DFT results

otherwise Cl-terminated Ge(001)-(2×1), reaction SnH4(g) → SnH3* + H* (dissociative adsorption) at the two atoms of one dimer (bare Ge and bare Ge), 2.56 nm² simulation cell by r²SCAN+rVV10 => length of the new Sn-Ge bond in the product 2.64 Å, length of the new H-Ge bond in the product 1.53 Å